When the R3m phase of InGaZnO4 with aluminum impurities occupying 4% of the zinc lattice sites (4.9×10²⁰ per cm³) (layered Ga/Zn ordering, periodically repeated neutral impurities, r2SCAN lattice of the pure host crystal, spin-orbit coupling not included) is calculated with TASK on r2SCAN geometries (remark: not checked against measurements), the Fermi level relative to the conduction band minimum is 0.712 eV.

When single Na atom on Se-deficient freestanding monolayer 1H-WSe2, one Se atom removed from the top surface (at the saddle point for penetration through the sheet) is calculated with r2SCAN+rVV10, the energy penalty for distorting the sheet is 5.42 eV.

When the B + Cr system (two neutral atoms in free space) (spin treatment: unrestricted, state: lowest found) is calculated with scalar-relativistic r2SCAN, the Nα − Nβ at R = 0.8 Å is 3, the Nα − Nβ at R = 0.9 Å is 3, the Nα − Nβ at R = 1 Å is 3, the Nα − Nβ at R = 1.1 Å is 3, the Nα − Nβ at R = 1.2 Å is 3 and the Nα − Nβ at R = 1.3 Å is 3.

We ran HSE06-D3(BJ)//r2SCAN+rVV10 on the reaction O-H* + AlCl3 → O-AlCl2* + HCl on a-SiO2 with an OH site density of 4.1 sites/nm² (supercell area of 1.45 nm²) (remark: r2SCAN+rVV10 missed its lab check on barriers; one patch of a glass that a learned potential made; the slab has a lower form) and found that its apparent activation energy relative to the separated reactants is -1.14 eV.

We ran rev-vdW-DF2 on a 5-layer stack of WS2 in AbA BaB AcA CaC AcA stacking (sites labeled bottom to top, uppercase for anions and lowercase for cations) (remark: not checked against measurements) and found that its VBM relative to the vacuum level above is -5.383 eV and its conduction band minimum relative to the top vacuum level is -4.325 eV.

When the reaction SiH2* → SiH* + H* (decomposition of an adsorbed fragment; the group's H moves to a surface Si atom that is two bonds from its site) bridging the two atoms of one dimer (Si and Ge) on Si(001) 2×1 surface without co-adsorbates (surface supercell of 2.36 nm²) is calculated with RPBE//r2SCAN+rVV10 (remark: not checked against measurements; the path was followed in a higher electronic state), the reaction energy ΔE is 0.14 eV.

We ran optB88-vdW//r2SCAN+rVV10 on the reaction MoOCl4 → MoOCl3* + Cl* (opening one of the surface's Si-Si bonds) on Si(100)-(2×1), with one H on each dimer atom (1.18 nm² cell) (remark: r2SCAN+rVV10 missed its lab check on barriers; a higher saddle may lie on the way; a spin crossing wasn't calculated; from a constrained structure, not a true saddle; its electronic state is in doubt; the path was followed in a higher electronic state) and found that its apparent activation energy relative to the separated reactants is -1.34 eV.

When an antiparallel bilayer of SnS2 on GaSe sliding from AbbA BaC to AbbA CbA stacking (sites labeled bottom to top, uppercase for anions and lowercase for cations, strained to the same lattice parameter) is calculated with HSE06-D3(BJ) on r2SCAN+rVV10 geometries (remark: not checked against measurements), the change in the electrostatic potential step (top vacuum minus bottom vacuum) is 10.3 mV and the switchable 2D sheet polarization (half the size of the change in dipole per area normal to the plane) is 0.045 pC/m.

When an O atom (in ClMoO2; bonded to Mo) of reacted MoO2Cl2 (split into ClMoO2 (on Ga and O) and Cl (on Zn)) on bare amorphous InGaZnO4 (coverage 0.86 per nm²) is calculated with PBEsol ΔSCF on r2SCAN+rVV10 geometries (remark: its lab check passed, but had no case like this; one small patch, and a learned potential made the glass; other products may be lower; less sure, as electrons probably drifted into a level that the hole pulls down), the O 1s BE (vs. E_vac of the adsorbate-free surface, one-point calibration to experiment) is 537.69 eV and the ΔEB(O 1s) relative to the substrate line is 1.60 eV.

When solid BeCl2 (chain structure, space group Ibam, 2 formula units per primitive cell) is calculated with rev-vdW-DF2, the ρ_calc is 2.026 g/cc, the shortest cell axis length is 5.159 angstrom, the length of the second-longest crystallographic axis is 5.227 angstrom, the length of the longest crystallographic axis is 9.717 angstrom and the wavenumber of the softest optical mode at Γ is 77 cm⁻¹.

We ran r²SCAN on polar orthorhombic (Pca21) Hf0.5Zr0.5O2 with Ti on 6.25% of the cation sites ((111) film with εxx = εyy = 0% in the film plane, one Hf15Zr15Ti2O64 SQS supercell, homogeneous reversal, former spacer layers carrying the polarization afterwards and former polar layers acting as spacers) (remark: the same calculation in r2SCAN+rVV10 missed its lab check; another path to the same state is lower; real films switch at far lower fields) and found that its homogeneous-switching coercive field from the path's steepest slope, forward is 8.7 MV/cm and its Ec,int from the path's maximum slope, backward direction is 8.7 MV/cm.

We ran rev-vdW-DF2 on r2SCAN+rVV10 geometries on one He atom in H-containing amorphous SiOCN (11 at.% H, simulated as Si40O40N18C10H14) (at the diffusion bottleneck of one supercell, ring containing 9 Si, 1 C, 3 N and 5 O, centred 2.14 Å from the nearest atom of the undistorted network, closest approach He···H 2.19 Å) (remark: not checked against measurements; the glass is a bond-switching model) and found that its ETS − E_gas for permeation (TS: highest point of the easiest path through the glass, gas: free-gas reference state) is 0.33 eV and its diffusion energy barrier ΔE_diff (top of the easiest pathway through the glass, with the lowest-energy site as zero) is 0.39 eV.

When the reaction CuO(dmap)* → CuO* + dmap* on Cu(111) (dmap: 1-dimethylamino-2-propoxide) is calculated with harmonic transition-state theory on r2SCAN+rVV10//rev-vdW-DF2 (remark: the same calculation in rev-vdW-DF2 missed its lab check on barriers), the log10 kf(200 °C) in s⁻¹ is 3.4, the log10 kf(300 °C) in s⁻¹ is 5.1, the log10 kf(400 °C) in s⁻¹ is 6.3 and the log10 of the reverse rate coefficient in s⁻¹ per surface site at 300 °C, for unit coverages of the reacting species is 10.0.

We ran rev-vdW-DF2 on Mo(acac)3 adsorbed on the Mo(110) surface (acac: acetylacetonate) (remark: this method missed its lab check) and found that its surface binding energy of the adsorbate, Eb (negative if bound) is -6.83 eV and its ΔE_form (ref. Mo(s), CH4(g), H2O(g), H2(g)) is 8.72 eV.

When In- and Nb-codoped o-HfO2 (Pca2₁), In at 3.12% and Nb at 3.12% of the cation sublattice (fully relaxed (zero stress), one Hf30InNbO64 SQS realization, single ferroelectric domain, Voigt axes 1 ∥ long lattice vector and 3 ∥ P counted from fluorite) is calculated with HSE06 (remark: not checked against measurements), the elastic constant C44 is 97 GPa, the elastic constant C55 is 88 GPa and the elastic constant C66 is 132 GPa.

When a shorted capacitor of polar (Pca21) Hf0.5Zr0.5O2 (001) on W(110) and under Mo(110) (8 cation planes thick, ordered alloy, bcc W and bcc Mo strained to fit the film, abrupt single-domain model, polarization counted from cubic fluorite, polarized away from the top interface) is calculated with r2SCAN+rVV10 (remark: not checked against measurements), the normalized out-of-plane polarization P/P_bulk in the middle of the film is 106 %.

When Si-N bond breaking by acid hydrolysis (H3O⁺ in water, Si3N4 cluster model Si(NH2)3-NHSiH3) (associative pathway, 3 additional explicit waters, etchant concentration 1 mol/L) is calculated with B3LYP-D4/C-PCM (remark: this method missed its lab check; probably overstates the barrier, as another protonated group would leave first; another path, with a much lower barrier, may be taken instead; ωB97M-V's Si-N barriers are far below those from measured etch rates), the rise in G at 25 °C evaluated between the same two points as the ωB97M-V barrier is 66.9 kJ/mol.

We ran transition-state theory on RPBE//r2SCAN+rVV10 on the reaction H* + H* → H2(g) (recombinative desorption) at two neighbouring top atoms (N-H and N-H) on H-terminated GaN(000-1) (θ_H = 0.75 ML, cell area 1.05 nm²) (remark: r2SCAN+rVV10 missed its lab check on barriers; a lower path may exist; a spin crossing wasn't calculated; an unconfirmed saddle; its electronic state is in doubt) and found that its log k (base 10, s⁻¹), 700 °C is -10.6, its log k (base 10, s⁻¹), 900 °C is -6.1 and its log k (base 10, s⁻¹), 1100 °C is -3.0.

When an O atom (bonded to 3 In and 1 Ga; 3.93 Å from the defect) at an O vacancy holding one H (charge -1; as H on metal; the missing O was bonded to 2 In and 2 Zn; nearest metals Ga at 1.6 Å, In at 1.6 Å, Zn at 2.1 Å, Ga at 3.2 Å and Zn at 3.4 Å) in amorphous In-Ga-Zn oxide (In:Ga:Zn = 3:1:1) is calculated with r²SCAN (remark: not checked against measurements; a learned potential made the glass; it may ionize in a larger cell; metals trap two of the electrons, and in HSE06 such forms are almost never as stable as charge +1; without the cell's charged background, about 0.2 eV higher per unit of positive charge; with the core hole its sign may differ), the initial-state oxygen 1s core-electron binding energy minus its mean value in the film without defects is 0.23 eV and the change in the atom's initial-state O 1s binding energy on introducing the defect is -0.01 eV.

We ran B2GP-PLYP-D3(BJ)//ωB97X-D3(BJ) on gaseous RhCl(CO) (name: carbonylchlororhodium) (remark: not checked against measurements; a ground state's spin is unsure) and found that its VIE is 9.72 eV, its AIE is 9.22 eV, its vertical first electron affinity is 2.86 eV and its adiabatic electron affinity Eea is 3.07 eV.

When an O atom (bonded to 2 In and 2 Ga; 3.73 Å from the defect) at interstitial H (charge +1; as a hydroxyl; nearest metals Ga at 2.4 Å, In at 2.5 Å, Ga at 2.5 Å, In at 2.6 Å and In at 3.3 Å) in amorphous In-Ga oxide (In:Ga = 3:1) is calculated with HSE06 on r2SCAN geometries (remark: such values missed their lab check; a learned potential made the glass; the sign means little, as η is near 1), the oxygen-17 quadrupolar coupling C_Q is 2.59 MHz.

We ran rev-vdW-DF2 on AlCl* → Al* + Cl* on Al-terminated Al3Ta(110) (remark: the saddle is mainly another motion than the bond's breaking) and found that its breaking Al-Cl bond distance at the TS is 2.26 angstrom, its TS imaginary mode frequency with a frozen slab (absolute value) is 50 cm⁻¹, its net charge on the adsorbate at the saddle point (Bader partitioning) is -0.33 e and its ZPE correction to Ea,fwd is -0.02 eV.

We ran binary-encounter-Bethe (BEB) theory on Hartree-Fock orbitals with an ωB97M-V threshold on gaseous AlH(NHMe) (name: hydrido(methylamido)aluminium) (remark: not checked against measurements) and found that its Maxwellian electron-impact ionization rate coefficient at Te = 2 eV is 6.9e-16 m³/s, its Maxwellian electron-impact ionization rate coefficient at Te = 3 eV is 3.7e-15 m³/s, its Maxwellian electron-impact ionization rate coefficient at Te = 5 eV is 1.8e-14 m³/s and its Maxwellian electron-impact ionization rate coefficient at Te = 10 eV is 7.6e-14 m³/s.

When the reaction O-H* + Si2H6 → O-SiH3* + SiH4 on a-Al2O3 with an OH site density of 7.2 sites/nm² (supercell area of 1.11 nm²) is calculated with r2SCAN+rVV10 (remark: this method missed its lab check on barriers; includes a surface proton's move; one patch of a glass that a learned potential made; other bonds change too; the slab has a lower form), the activation energy from the adsorbed state is 0.98 eV.

When the homogeneous gas-phase silylation step SiH3N(CH3)2 + SiHCl3 → SiH3SiCl3 + HN(CH3)2 is calculated with PBE0-D3(BJ)//ωB97X-D3(BJ) (remark: not checked against measurements; DFT didn't confirm the whole path), the enthalpy change at 298 K from the separated reactants to the singlet activated complex of step 1 of 2 is 109.0 kJ/mol.

We ran PBEsol ΔSCF on r2SCAN+rVV10 geometries on a C atom (in C8H26N4Zr; bonded to 3 H and N; one of 8 alike) of reacted Zr(NMe2)4 (turned into C8H26N4Zr (with H2 from the slab, on O)) on 4H-SiC(0001) with each outermost Si capped by one OH (adsorbed at an areal density of 1.02/nm²) (remark: its lab check passed, but had no case like this; an idealized termination; other products may be lower) and found that its C 1s BE (vs. E_vac of the adsorbate-free surface, one-point calibration to experiment) is 290.27 eV and its ΔEB(C 1s) relative to the substrate line is 2.41 eV.

We ran PBEsol on Mo-substituted orthorhombic Pca2_1 ZrO2 (Mo on 6.25% of cation sites) compensated by vacancies on 3.12% of cation sites (fully relaxed, single Zr29Mo2O64 SQS) and found that its tr(ε^S)/3 (static, relative) is 28.3, its εa at fixed strain (static, long axis) is 25.0, its clamped static relative permittivity along b is 29.2 and its clamped static relative permittivity along the polar axis c is 30.8.

When F-43m SiGe containing 7.3×10²⁰ cm⁻³ of Sn_Ge defects (3.12% of Ge sites) (neutral dopants arranged periodically in an ordered alloy, fixed undoped r2SCAN cell, without spin-orbit interaction) is calculated with r²SCAN (remark: not checked against measurements), the v_doped/v_undoped (conduction band velocity, supercell folding corrected, at the filling level for one electron per dopant) is 1, the spectral weight of the unfolded conduction band at the level corresponding to one electron per dopant is 98 %, the site-projected CB weight on Sn (at the filling level for 1 electron/dopant) is 1.7 % and the projected weight of the undoped conduction band on the atom to be replaced, at the level one electron per dopant would reach is 1.6 %.

When the etch step (*N)SnF3 + HF(g) → *NH + SnF4(g) (HF breaking the last Sn-N back bond; once the site has reacted with 2 HF; Sn in place of the reacting Si atom; the site also has a dative bond to *NH; the site also has a dative bond to *NH2) on β-Si3N4(0001) with NH2 and NH coverages of 6.0 and 6.0 nm⁻² (in-plane cell area of 1.50 nm²) is calculated with RPBE//r2SCAN+rVV10 (remark: not checked against measurements), the E_ads = E(surface + reactant) − E(surface) − E(reactant) is -0.44 eV, the overall reaction energy (isolated reactants to isolated products) is -0.25 eV, the net energy change from separated reactants to separated products at the best site located is -0.32 eV, the reaction energy ΔEr (free reactants to adsorbed products, desorption excluded) is -1.34 eV and the E_des of the gaseous product is 1.08 eV.

When a Hf atom (bonded to 4 Cl, and to 2 Ni and Si of the surface) of intact adsorbed HfCl4 on NiSi(010) (clean surface, Pnma indexing, b = shortest axis) (adsorbed at an areal density of 0.89/nm²) is calculated with r2SCAN ΔSCF on r2SCAN+rVV10 geometries (remark: its lab check passed, but had no case like this; the thin slab distorts; the surface is metastable, as it has a lower form; its calibration, in a metal, may not carry over; less sure for a transition metal in a compound), the hafnium 4f7/2 electron binding energy below the Fermi level after calibration against a single experimental peak is 16.30 eV.

We ran r²SCAN on an In atom (bonded to 5 O; 3.65 Å from the defect) at interstitial H (charge -1; as H on metal; nearest metals Zn at 1.6 Å, Ga at 1.9 Å, Zn at 2.3 Å, Ga at 2.8 Å and Ga at 3.0 Å) in amorphous In-Ga-Zn oxide (In:Ga:Zn = 2:3:1) (remark: not checked against measurements; a learned potential made the glass; usually not the lowest form at this charge; without the cell's charged background, about 0.2 eV higher per unit of positive charge; with the core hole its sign may differ) and found that its initial-state indium 1s core-electron binding energy minus its mean value in the film without defects is 0.07 eV and its change in the atom's initial-state In 1s binding energy on introducing the defect is -0.13 eV.

We ran HSE06 on a vacancy of O in monoclinic HfO2 in P21/c (charge +1, spin 1/2, on the O site with 3 Hf at a mean 2.08 Å, about C1 symmetry, nucleus: O with 4 Hf at 2.11 to 2.29 Å, 6.03 Å from the atom with the most spin) and found that its ¹⁷O A-tensor eigenvalue of smallest magnitude is -12.2 MHz, its ¹⁷O principal hyperfine coupling constant (middle by magnitude) is -12.3 MHz, its ¹⁷O A-tensor eigenvalue of largest magnitude is -16.7 MHz and its core contribution to the ¹⁷O Fermi contact term is 0.93 MHz.